Simulation summary

formula; symmetry; functional; result
Pd2In3; P-3m1; MS2; density of states within about 0.2 eV of the Fermi level 0.275 states/eV per atom
rock-salt NaBr; Fm-3m; GGA-PBEsol; mean electron mass 0.31 m_e